DFT results

Within HSE06, W₂Ta [Cmcm] (remark: without LO-TO splitting) is found to have a highest zone-center phonon frequency of 216 cm⁻¹.
TlPbTeBr [R3m] was studied in PBEsol, where its lowest optical phonon at the zone centre (negative if imaginary) equals 42.68 cm⁻¹.
Ru3Rh2Ag [P3m1] was studied in MACE-MPA-0 (machine-learned potential), where its elastic constant C44 equals 81.92 GPa, its Poisson's ratio (Hill average) equals 0.289, its longitudinal speed of sound in a polycrystal equals 5.741 km/s, its transverse speed of sound in a polycrystal equals 3.125 km/s and its elastic Debye temperature equals 425.3 K.
Y₄As₃N [Pm3̄m] was studied in optB86b-vdW (remark: doubtful: the cell and its end members may not have kept one structure), where its energy of mixing from YN and YAs in the Fm-3m structure equals 301.2 meV/atom.
Within HSE06, WSe₄ [P4/mcc] is found to have a calculated band gap of 0.0 eV.
Within LDA, InGa3P3Sb [R3m] (+0.5% biaxial strain in the (0001) plane) is found to have a volume of 23 Å³ per atom.
GaTiSc₂ [P4/mmm] was studied in HSEsol, where its volume equals 19 Å³ per atom.
Sc₂C [R3̄m] (in the unit cell of Y₂C) was studied in HSEsol, where its density of states within about 0.2 eV of the Fermi level equals 0.738 states/eV per atom and its mean Fermi velocity equals 2.857 10⁵ m/s.